Calculated properties

samarium scandium phosphide (SmScP2) [R-3m] | r2SCAN | density ρ 4.94 g/cm3 | signed distance to the hull of all other phases (positive above) 34 meV/atom | DOS at the Fermi level 0.10 per eV per atom
KRhSn3 [Pm-3m] | r2SCAN | density ρ 5.84 g/cm3 | signed distance to the hull of all other phases (positive above) 391 meV/atom | atomization energy per atom 3.22 eV per atom | DOS at the Fermi level 1.05 per eV per atom